compound	case	method	remark	result
gas-phase reaction [BCl2(OtBu)]2 → 2 BCl2(OtBu)	-	ωB97M-V//PBE0-D3(BJ)	not checked against measurements	enthalpy change of dissociation at 298 K 53.5 kJ/mol; reaction Gibbs free energy at 298 K and 1 bar -15 kJ/mol; reaction Gibbs free energy at 500 K and 1 bar -62 kJ/mol; reaction Gibbs free energy at 700 K and 1 bar -107 kJ/mol
amorphous indium-gallium oxide (1:1 In:Ga)	Ga atom (neighbours O at 1.87, 1.90, 1.91, 1.93 and 2.29 Å; nearest metal Ga at 3.10 Å; 3.94 Å from the defect) at an O vacancy (charge +2; the missing O was bonded to 1 In and 2 Ga; nearest metals In at 2.1 Å, Ga at 2.2 Å, Ga at 2.3 Å, Ga at 2.7 Å and Ga at 3.2 Å)	LAK on r2SCAN geometries	such values missed their lab check; a learned potential made the glass; includes a lasting rearrangement of the glass	⁷¹Ga quadrupole coupling constant (C_Q) 25.6 MHz; electric-field-gradient (EFG) asymmetry η 0.39
bare W(110) versus amorphous SiO2 with 4.1 OH per nm²	initial uptake of HfI4 after the inhibitor acetylacetone (enol) (100 Pa; a full layer wherever it stays), precursor at 10 Pa	transition-state theory on optB88-vdW//r2SCAN+rVV10 (no better than guessing on published processes)	r2SCAN+rVV10 missed its lab check on sticking probabilities; first steps on ideal surfaces, not a film's selectivity; one patch of a glass that a learned potential made; the reference surface relaxed to a lower form; the slab has a lower form; this approach missed its lab check on selectivity	log10 of the uptake selectivity for W(110) over SiO2 (ratio of rates) at 150 °C -17.4
the gas-phase ion-pair formation e⁻ + HCOOH → HCO⁺ + OH⁻ + e⁻	parent molecule: formic acid	B2GP-PLYP-D3(BJ)//ωB97X-D3(BJ)	not checked against measurements	Eth (thermochemical, 0 K) 11.00 eV